Calculated properties

Compound & Symmetry & System & Method & Remark & Result \\
\hline
IrO$_2$ & P4$_2$/mnm & Li dopant on an Ir site (LiIr) & optB86b-vdW on r2SCAN geometries & not checked against measurements & Li impurity formation energy, referenced to bulk Li and bulk Ir -1.67 eV \\
RhSi & Pnma & Cd dopant on a Rh site (CdRh), rich limits from the elemental reference phases or the onset of spontaneous vacancy formation, neglecting secondary compound phases & PBEsol on r2SCAN geometries & not checked against measurements & solution energy of Cd under Rh-rich conditions, relative to bulk Cd 2.84 eV; solution energy of Cd under Si-rich conditions, relative to bulk Cd 1.07 eV \\
V2AlC & P63/mmc & Sn on Al's site & optB86b-vdW on r2SCAN geometries & not checked against measurements & Sn impurity formation energy, referenced to bulk Sn and bulk Al 0.54 eV \\
an extra Fe atom in amorphous Si3N4 & - & charge +3, Fermi level at mid-gap, mean over cells' lowest sites & r²SCAN & not checked against measurements; a learned potential made the glass; charge or spin leaves the guest in some cells; the guest binds to a flaw of the glass in some cells & dissolution energy relative to bulk Fe 4.16 eV; incorporation energy relative to an isolated Fe atom -0.47 eV \\
an extra Ta atom in amorphous Ta50Si20N30 & - & relaxed from the largest voids, mean over sites & PBEsol on r2SCAN geometries & not checked against measurements; a learned potential made the glass; an estimate, as the glass settled further at some sites & dissolution energy relative to bulk Ta 0.02 eV \\
WSi2 & I4/mmm & N trapped at a vacancy of W, N next to 4 Si, including the vacancy's formation, N taken from NH3 with release of H2, removed W referred to the pure element & PBEsol on rescaled r2SCAN geometries & not checked against measurements; vacancy energies converge slowly with the cell's size in this crystal & solution energy without ZPE correction 4.80 eV; dissolution energy with r2SCAN zero-point correction 4.40 eV \\
TiSi$_2$ & Fddd & Cd dopant on a Ti site (CdTi) & RPBE on r2SCAN geometries & not checked against measurements & Cd impurity formation energy, referenced to bulk Cd and bulk Ti 4.01 eV \\
AlSc & Pm$\bar{3}$m & Ga dopant on a Sc site (GaSc), rich limits from the elemental reference phases or the onset of spontaneous vacancy formation, neglecting secondary compound phases & PBEsol on r2SCAN geometries & not checked against measurements & solution energy of Ga under Sc-rich conditions, relative to bulk Ga 1.05 eV; solution energy of Ga under Al-rich conditions, relative to bulk Ga 0.11 eV \\
MoP & P$\bar{6}$m2 & Re dopant on a Mo site (ReMo), rich limits from the elemental reference phases or the onset of spontaneous vacancy formation, neglecting secondary compound phases & r²SCAN & not checked against measurements & solution energy of Re under Mo-rich conditions, relative to bulk Re 0.82 eV; solution energy of Re under P-rich conditions, relative to bulk Re -0.60 eV \\
Bi interstitial in a-La$_2$O$_3$ & - & charge state q = +3, electron chemical potential at midgap, average over the cells' most stable sites & DD-PBE0 on r2SCAN geometries & not checked against measurements; a learned potential made the glass; the glass settled further in some cells; this method may prefer other sites & incorporation energy relative to an isolated Bi atom -2.13 eV \\
MgAl$_2$O$_4$ in the amorphous state & - & one Ne atom, most favorable site in one cell, center to nearest glass atom 2.65 Å before insertion, shortest contact after insertion 2.70 Å for Ne–O & r2SCAN on r2SCAN+rVV10 geometries & not checked against measurements; a learned potential made the glass & incorporation energy E$_{inc}$ (free-gas reference, negative means bound) 0.10 eV \\
IrSi & Pnma & W dopant on a Si site (WSi), rich limits from the elemental reference phases or the onset of spontaneous vacancy formation, neglecting secondary compound phases & optB86b-vdW on r2SCAN geometries & not checked against measurements & solution energy of W under Ir-rich conditions, relative to bulk W 1.02 eV; solution energy of W under Si-rich conditions, relative to bulk W 2.31 eV \\
V$_2$N & P$\bar{3}$1m & Ga dopant on a N site (Ga$_{\mathrm{N}}$), lowest-energy inequivalent site, rich limits bounded by the elemental phases or spontaneous vacancy formation, competing compounds not considered & RPBE on r2SCAN geometries & not checked against measurements & solution energy of Ga under V-rich conditions, relative to bulk Ga 3.54 eV; solution energy of Ga under N-rich conditions, relative to bulk Ga 6.08 eV \\
NiSi & Pnma & Sc dopant on a Si site (ScSi), rich limits from the elemental reference phases or the onset of spontaneous vacancy formation, neglecting secondary compound phases & optB86b-vdW on r2SCAN geometries & not checked against measurements & solution energy of Sc under Ni-rich conditions, relative to bulk Sc -0.94 eV; solution energy of Sc under Si-rich conditions, relative to bulk Sc 0.05 eV \\
WN & Pm-3m & Cl trapped at a vacancy of W, Cl next to 3 W and 7 N, host N displaced off the lattice sites, including the vacancy's formation, Cl taken from Cl2 gas, removed W referred to the pure element & r2SCAN+rVV10 on rescaled r2SCAN geometries & not checked against measurements & solution energy without ZPE correction 3.00 eV; dissolution energy with r2SCAN zero-point correction 3.04 eV \\
Al$_3$Ni$_2$ & P$\bar{3}$m1 & Cl interstitial (Cl$_{\mathrm{i}}$), preferred site, Cl from HCl with H$_2$ evolution & PBEsol on rescaled r2SCAN geometries & not checked against measurements; the lowest interstitial has a host atom off its site, which may take a high barrier to reach; in the undisturbed crystal it would dissolve less, bind to vacancies much more strongly and perhaps move faster & solution energy without ZPE correction 2.60 eV; dissolution energy with r2SCAN zero-point correction 2.60 eV \\
Nb$_4$N$_3$ & I4/mmm & Sc dopant on a Nb site (ScNb), lowest-energy inequivalent site, rich limits bounded by the elemental phases or spontaneous vacancy formation, competing compounds not considered & RPBE on r2SCAN geometries & not checked against measurements & solution energy of Sc under Nb-rich conditions, relative to bulk Sc -1.59 eV; solution energy of Sc under N-rich conditions, relative to bulk Sc -2.96 eV \\
Au & Fm$\bar{3}$m & substitutional Be impurity (BeAu) & RPBE on r2SCAN geometries & not checked against measurements & dissolution energy of Be, referenced to bulk Be 0.37 eV \\
HfC & Fm-3m & Ir on Hf's site, rich limits set by the pure elements or spontaneous vacancies, ignoring other compounds & r²SCAN & not checked against measurements & solution energy of Ir under Hf-rich conditions, relative to bulk Ir 3.82 eV; solution energy of Ir under C-rich conditions, relative to bulk Ir 2.38 eV \\
AlOs & Pm$\bar{3}$m & Be dopant on an Al site (BeAl), rich limits from the elemental reference phases or the onset of spontaneous vacancy formation, neglecting secondary compound phases & optB86b-vdW on r2SCAN geometries & not checked against measurements & solution energy of Be under Os-rich conditions, relative to bulk Be 0.35 eV; solution energy of Be under Al-rich conditions, relative to bulk Be 1.09 eV \\
Ti$_5$Si$_3$ & P6$_3$/mcm & Br trapped at a vacancy of Ti, energetically most favorable Ti site, Br adjacent to 5 Ti and 3 Si, including the cost of creating the vacancy, relative to gas-phase Br$_2$ and elemental Ti & RPBE on rescaled r2SCAN geometries & not checked against measurements & solution energy without ZPE correction 2.58 eV; dissolution energy with r2SCAN zero-point correction 2.61 eV \\
Hf$_2$Si$_2$O$_5$N$_2$ in the amorphous state & - & one He atom, most favorable site in one cell, center to nearest glass atom 2.69 Å before insertion, shortest contact after insertion 2.70 Å for He–O & r2SCAN+rVV10 & not checked against measurements; a learned potential made the glass & incorporation energy E$_{inc}$ (free-gas reference, negative means bound) -0.01 eV; zero-point energy (ZPE) contribution to the energy of solution 0.03 eV \\
ZrB$_2$ & P6/mmm & Ti dopant on a Zr site (TiZr), rich limits from the elemental reference phases or the onset of spontaneous vacancy formation, neglecting secondary compound phases & RPBE on r2SCAN geometries & not checked against measurements; may not be converged with the cell's size & solution energy of Ti under Zr-rich conditions, relative to bulk Ti 0.28 eV; solution energy of Ti under B-rich conditions, relative to bulk Ti -2.71 eV \\
Al$_3$Ru$_2$ & I4/mmm & Sc dopant on a Ru site (ScRu), rich limits from the elemental reference phases or the onset of spontaneous vacancy formation, neglecting secondary compound phases & r²SCAN & not checked against measurements & solution energy of Sc under Ru-rich conditions, relative to bulk Sc 1.41 eV; solution energy of Sc under Al-rich conditions, relative to bulk Sc -0.50 eV \\